Crystal, Symmetry, Case, Theory, Result
PtPdSe4, P21/c, +3% biaxial strain in the (001) plane, r2SCAN+rVV10, longest distance from Pd to its first shell of neighbours 2.489 Å; strain normal to the (001) plane -5.076 %
ZrPd3Au2, Cmmm, -2% biaxial strain in the (001) plane, r2SCAN, longest distance from Pd to its first shell of neighbours 2.894 Å; strain normal to the (001) plane 2.396 %
PdAu4Sn, "C2/m, monoclinic", (010) plane strained biaxially by +2.25%, r2SCAN, longest distance from Pd to its first shell of neighbours 3.098 Å; strain normal to the (010) plane -3.519 %
Pd2B, "Pnnm, orthorhombic", (100) plane strained biaxially by -2.4%, r2SCAN, longest distance from Pd to its first shell of neighbours 2.135 Å; strain normal to the (100) plane 3.506 %
ZrNbWPd, Immm, +1% uniaxial strain along [010], r2SCAN, longest distance from Pd to its first shell of neighbours 3.397 Å; mean transverse strain -0.326 %
CeZrPd2Sb2, "C2/m, monoclinic", +3% uniaxial deformation along [11-20], PBEsol, longest distance from Pd to its first shell of neighbours 2.923 Å; mean transverse strain -1.013 %
V2Pd8NiRu, "C2/m, monoclinic", +2.4% uniaxial deformation along [010], r2SCAN, longest distance from Pd to its first shell of neighbours 2.842 Å; mean transverse strain -0.811 %
PdSe2, "P21/c, monoclinic", (001) plane strained biaxially by -1%, rVV10, longest distance from Pd to its first shell of neighbours 2.515 Å; strain normal to the (001) plane 2.324 %
PdGeS4, P2/m, at 4 GPa, r2SCAN+rVV10, longest distance from Pd to its first shell of neighbours 2.368 Å; change in volume -8.561 %
Ba2Pd2SiGe5, "Amm2, orthorhombic", -, PBEsol, longest distance from Pd to its first shell of neighbours 2.544 Å
NbPd2, Immm, at 4 GPa, r2SCAN, longest distance from Pd to its first shell of neighbours 2.805 Å; change in volume -1.813 %
CsKPdCl4, "Pmmm, orthorhombic", (001) plane strained biaxially by -1.5%, r2SCAN, longest distance from Pd to its first shell of neighbours 2.319 Å; strain normal to the (001) plane 0.934 %
Pd4Au, "Immm, orthorhombic", (010) plane strained biaxially by +1%, r2SCAN, longest distance from Pd to its first shell of neighbours 2.916 Å; strain normal to the (010) plane -1.712 %
Ti5Pd, "Cmmm, orthorhombic", +1% uniaxial deformation along [100], r2SCAN, longest distance from Pd to its first shell of neighbours 2.746 Å; mean transverse strain -0.393 %
PdAg5, Cmmm, -, r2SCAN, longest distance from Pd to its first shell of neighbours 2.887 Å